First-principles data

| Compound | Case | Functional | Remark | Result |
|---|---|---|---|---|
| bare 4H-SiC(11-20) | Si atom (in C4H12NSi; bonded to 2 C and N, and to C of the surface) of reacted SiMe3(NMe2) (split into C4H12NSi (on C and Si) and CH3 (on Si)), coverage 0.93 per nm² | r2SCAN+rVV10 | other products may be lower | Si–C bond length 1.87 Å; Si–N bond length 1.90 Å; Si(adsorbate)-C(surface) bond distance 1.88 Å; perpendicular height above the outermost heavy atom of the adsorbate-free substrate 1.8 Å |
| zinc-blende InP | C on the P site neighboring Si on the In site, charge 0, C3v symmetry | HSE06 at r2SCAN's lattice | further local modes may be missing | Si-C bond distance at the defect in the 64-site cell with one k-point 1.898 Å |